DFT results

According to WC, trigonal CrN<sub>6</sub>Nb<sub>3</sub>Ti<sub>2</sub> (P3m1) (uniaxial strain ε = +1% along [11-20]) has a N(E) within ~0.4 eV of E<sub>F</sub> of 0.420 states/eV per atom, an electron spin polarization in an energy window around E<sub>F</sub> of -1.84 % and a maximum spin magnetic moment on a single atom of 2.180 μ_B.